Calculated properties

With DD-PBE0 on HSE06 geometries, we obtain for an Au interstitial defect (Au_{i}) in beta-trisilicon tetranitride (charge 0, spin 1/2, about C3h symmetry, nucleus: Si with 4 N at 1.73 to 1.77 Å, 2.7 Å from the atom with the most spin, mean of 3 alike) a net spin on the atom (in its Voronoi cell) of 0.012 electrons.
With r²SCAN on HSE06 geometries, we obtain for a Hf interstitial defect (Hf_{i}) in diamond cubic elemental silicon (charge 0, spin 1, about C3v symmetry, nucleus: Si with 4 Si at 2.35 to 2.36 Å, 5.95 Å from the atom with the most spin, mean of 6 alike) (remark: the ground state is unsure; sensitive to the k-mesh) a net spin on the atom (in its Voronoi cell) of 0.008 electrons.
Calculations on a Ru interstitial defect (Ru_{i}) in m-hafnium(IV) oxide (charge +2, spin 1, about Ci symmetry, nucleus: Hf with 7 O at 2.04 to 2.21 Å, 2.97 Å from the atom with the most spin, mean of 2 alike) with r²SCAN on HSE06 geometries (remark: the ground state is unsure) yield a net spin on the atom (in its Voronoi cell) of 0.000 electrons.
With PBEsol on HSE06 geometries, we obtain for an O interstitial defect next to a substitutional B impurity at the C site (O_{i}–B_{C}) in 4H-carborundum (4H polytype, charge +2, spin 1/2, on the quasi-cubic site of C, about Cs symmetry, nucleus: Si with 3 C at 1.84 to 1.86 Å and 1 B at 1.96 Å, 1.96 Å from the atom with the most spin, mean of 2 alike) a net spin on the atom (in its Voronoi cell) of 0.075 electrons.
With DD-PBE0 on HSE06 geometries, we obtain for a substitutional Fe impurity at the Ga site (FeGa) in wurtzite gallium mononitride (space group P6_3mc) (charge 0, spin 5/2, about C3v symmetry, nucleus: Fe with 4 N at 1.96 to 1.97 Å, part of the defect and with the most spin) a net spin on the atom (in its Voronoi cell) of 4.068 electrons.
Calculations on a substitutional Ge impurity at the Si site next to a substitutional C impurity at the O site (GeSi–CO) in alpha-quartz silicon(IV) oxide (space group P3_221) (charge 0, spin 1, about C1 symmetry, nucleus: Si with 3 O at 1.60 to 1.62 Å and 1 C at 1.79 Å, 1.79 Å from the atom with the most spin) with DD-PBE0 on HSE06 geometries yield a net spin on the atom (in its Voronoi cell) of 0.041 electrons.
With PBEsol on HSE06 geometries, we obtain for a substitutional Ga impurity at the Hf site (GaHf) in hafnium zirconate (space group Pc) (polar orthorhombic phase, Hf and Zr in alternate (001) planes, charge 0, spin 1/2, about C1 symmetry, nucleus: Hf with 7 O at 2.03 to 2.28 Å, 4.7 Å from the atom with the most spin) (remark: a lower, rearranged state exists) a net spin on the atom (in its Voronoi cell) of 0.001 electrons.